Computed values

| Crystal | Symmetry | System | Theory | Remark | Result |
|---|---|---|---|---|---|
| InGa5Al2N8 | P-4m2, no. 115 | Si at the N position (next to 1 Al and 3 Ga), 1 in 16 | HSE06 hybrid DFT | - | ΔE_sub 5.61 eV |
| CrSb3Se4S4 | C2/m, no. 12 | - | revTPSS | - | density of states N(E) averaged over approximately E_F ± 0.4 eV 0.297 states/eV per atom; DOS spin polarization near E_F -1.64 %; largest local spin magnetic moment μ_spin 2.575 μB |
| La8CoPd3 | R-3m, no. 166 | - | DFT (PBEsol) | - | volume 29.3 Å³/atom |
| Pd2AuIn2(100) surface | P4/mbm, no. 127 | 3.7 Å film | WC | - | density of states N(E) averaged over approximately E_F ± 0.2 eV 0.686 states/eV per atom |
| Sc7P3 | P63mc, no. 186 | neutral P monovacancy, 40-atom cell | WC | - | density of states N(E) averaged over approximately E_F ± 0.4 eV 1.090 states/eV per atom |
| BaBi2O6(11-20) surface | P-31m, no. 162 | 8.4 Å film | DFT-LDA | - | electron affinity (EA) 6.44 eV |
| MgLa2N2 | I4/mmm, no. 139 | Mn at the Mg position, 1 in 5 | rMS-RPBEl | doubtful: it includes the strain energy of another functional's geometry | ΔE_sub -0.07 eV |
| GaAl3N2As2 | P3m1 | P substituting for As (next to 4 Al), 1 in 8 | BEEF-vdW | - | density of states N(E) averaged over approximately E_F ± 0.4 eV 0.112 states/eV per atom |